Computed values

compound, symmetry, case, method, result
ZnMg5O6, No. 12, "uniaxial ε_[100] = -3.6%, ε⊥ = 0", DFT (PBEsol), directionally averaged hole effective mass (harmonic mean) 1.764 m_e; strain energy 13.35 meV/atom; uniaxial tensile stress (negative in compression) -13.09 GPa
TiCuNaN2, No. 115, -, DFT (PBE), electron effective mass m* 0.86 m_e